DFT-r2SCAN predicts that Co at the coincidence interface of Ir(111) with Si-terminated 3C-SiC(111) (substituting on the most compressed Ir site, one solute atom per 0.77 nm², matched at 4:3 surface cells, rotated by 30°, SiC strained by 1.9% and 1.9%) (remark: not checked against measurements; an idealized interface, with no sites tried inside the SiC) has an E_seg vs. substitutional solute in bulk Ir (E_seg < 0: segregation favored) of -0.01 eV.
DFT-r2SCAN predicts that Cl at the Ir/TiN coincidence phase boundary with (111) planes facing each other and Ti-terminated TiN (one solute per 1.02 nm² of interface, lattice-matched at 16:13 surface cells with a 13.9° twist, mismatch strain of 0.8% and 0.8% taken up by TiN) (remark: not checked against measurements; an idealized interface, with no sites tried inside the TiN) has an E_seg,min (from a bulk Ir substitutional site, negative if bound) of -1.63 eV.
DFT-PBEsol predicts that copper at the Σ7 (321)[-111] symmetric tilt grain boundary in fcc iridium (areal solute density 1/0.83 nm⁻²) (remark: the same calculation in r2SCAN missed its lab check) has an E_seg,min (from a bulk Ir substitutional site, negative if bound) of -0.15 eV.
DFT-PBEsol predicts that O at the coincidence interface of Ir(111) with O-terminated α-quartz SiO2(0001) (one solute atom per 0.83 nm², matched at 13:4 surface cells, rotated by 13.9°, SiO2 strained by -0.4% and -0.4%) (remark: not checked against measurements; an idealized interface, with no sites tried inside the SiO2; the partner has distorted) has an E_seg,min (from a bulk Ir substitutional site, negative if bound) of -3.05 eV.